## splitting of adsorbed Ta(NH3)I3 into adsorbed Ta(NH2)I3 and one hydrogen adatom on the nitrogen-terminated (10-11) plane of epsilon-phase TaN
harmonic transition-state theory on rev-vdW-DF2 results
remark: this method missed its lab check on barriers; further bonds break past the saddle
log10 of the forward rate constant in s⁻¹ (200 °C): 7.7
log10 of the forward rate constant in s⁻¹ (300 °C): 8.5
log10 of the forward rate constant in s⁻¹ (400 °C): 9.1
log10 of the backward rate constant in s⁻¹ (300 °C, per site at unit coverages): -2.5

## Cu (Fm-3m), adsorbed atomic F on the (100) surface, unreconstructed, with the step along [011], on the vicinal (9 -1 1) surface with terraces 11.4 Å wide, one F per 7.6 Å of step, with F at the step, bonded to 2 Cu of the step's edge
r²SCAN+rVV10 on rescaled PBEsol geometries results
remark: not checked against measurements
energy relative to its best terrace site: -0.25 eV

## amorphous 1:1:4 indium-gallium-zinc oxide, O atom (bonded to 1 In and 3 Zn; 3.12 Å from the defect) at an O vacancy holding one H (charge -1; as H on metal; the missing O was bonded to 1 Ga and 2 Zn; nearest metals Zn at 1.6 Å, Zn at 1.7 Å, Zn at 2.1 Å, Zn at 2.2 Å and Zn at 3.3 Å)
r2SCAN results
remark: not checked against measurements; a learned potential made the glass; it may ionize in a larger cell; metals trap two of the electrons, and in HSE06 such forms are almost never as stable as charge +1; includes a lasting rearrangement of the glass; without the cell's charged background, about 0.2 eV higher per unit of positive charge; with the core hole its sign may differ
initial-state O 1s binding-energy shift (relative to its element's mean in the defect-free film): 0.18 eV
initial-state O 1s binding-energy shift (relative to the same atom without the defect): -0.03 eV

## β-Si3N4(0001) surface with OH and NH densities of 6.0 and 6.0 nm⁻², respectively, reaction O-[C3H9Si]* + MoO2Cl2 → O-MoOCl2(O[C3H9Si])* at a full inhibitor layer of (dimethylamino)trimethylsilane (bound by SiMe3(NMe2) + H* → SiC3H9* + C2H7N; 2.0 per nm²), less one molecule per cell,, A = 1.50 nm² per cell
r²SCAN+rVV10 results
remark: an unconfirmed saddle; the slab has a lower form
reacting Si-O distance at the transition state (shorter of two): 1.92 Å
reacting Si-O distance at the transition state (longer of two): 2.07 Å
reacting Mo-O distance at the transition state: 2.16 Å

## 2×1-reconstructed Si0.5Ge0.5(100) surface, one H per dimer atom, etch step (*Ge)SiF3 + HF(g) → *GeH + SiF4(g) (HF breaking the last Si-Ge back bond; once the site has reacted with 2 HF), Si site with initial d(Si–F) = 1.58, 1.59, 1.59 Å and d(Si–Ge) = 2.37 Å, 1.22 nm² supercell
ωB97M-V//r²SCAN+rVV10 results
remark: not checked against measurements; one random arrangement of the alloy
adsorption energy before reaction (negative if bound): -0.26 eV
reaction energy (from the separated reactants to the separated products): -1.29 eV
reaction energy (from the separated reactants to the adsorbed products, before desorption): -1.60 eV
desorption energy of the gaseous product: 0.30 eV

## wurtzite Al0.75Sc0.25N with In on 8.33% of the cation sites, stress-free, one quasi-random Al32Sc12In4N48 cell, uniform polarization reversal through the layered hexagonal structure
LDA results
remark: not checked against measurements
switching barrier: 113.0 meV per formula unit
energy of the reversed state relative to the start, with the dopants left in place: 8.7 meV per formula unit
spontaneous polarization (half the charge switched along c): 117.7 μC/cm²

## monoclinic (P21/c) ZrO2 with La on 12.5% of the cation sites and compensating vacancies on 3.12% of the O sites, with the dopants clustered on neighbouring sites, Zr28La4O62 cell at its equilibrium lattice parameters
r²SCAN+rVV10 results
remark: a more distorted form of the stress-free monoclinic phase is lower
monoclinic angle: 97.6 degrees
volume per cation site: 36.45 Å³

## reaction Ni(CH2CHCH2)* + H* → Ni* + CH3CHCH2* on Ni-terminated δ-Ni2Si(100) (axes b < a < c)
rev-vdW-DF2 results
remark: this method missed its lab check; the saddle is only one stage's, and another may be higher; DFT didn't follow the whole path
activation barrier from the separately adsorbed reactants: 0.44 eV

## the gas-phase reaction GeF4 + H2S → GeF3(SH) + HF
PBE0-D3(BJ) results
magnitude of the transition state's imaginary frequency: 815 cm-1
S-H distance in the transition state (breaking bond): 1.511 Å
Ge-F distance in the transition state (breaking bond): 1.927 Å
F-H distance in the transition state (forming bond): 1.306 Å
Ge-S distance in the transition state (forming bond): 2.370 Å

## wurtzite GaN with Lu on 8.33% of the cation sites, (0001) film at -1% biaxial strain, one quasi-random Ga44Lu4N48 cell, single domain
r2SCAN results
remark: the same calculation in r2SCAN+rVV10 missed its lab check
piezoelectric constant d33,f of a clamped film (along its normal): 2.19 pm/V

## isolated neutral Mg–Xe atom pair, lowest-lying state found, measured from the free-atom dissociation limit
scalar-relativistic Hartree-Fock results
remark: not checked against measurements
interaction energy (0.2 Å apart): 11296.4 eV
interaction energy (0.25 Å apart): 6980.4 eV
interaction energy (0.3 Å apart): 4658.1 eV
interaction energy (0.35 Å apart): 3246.0 eV
interaction energy (0.4 Å apart): 2298.5 eV
interaction energy (0.45 Å apart): 1667.6 eV

## Si_3≡C• defect near the interface of SiO2 on the polar faces of 4H-SiC, 0.8 Å into the 4H-SiC from interface 2, the C face, (000-1), of 4H-SiC against SiO2, total charge +1, reaction: among the atoms of C-H + H on an anion, a step that breaks C-H and C-H and forms H-H
HSE06 results
remark: one path at one site in one model; a more direct path may be much lower; a higher saddle may be missing; this method missed its lab check
energy of the transition state relative to the neutral dangling bond alone, H2 in the gas and a hole at the valence edge of 4H-SiC: 1.11 eV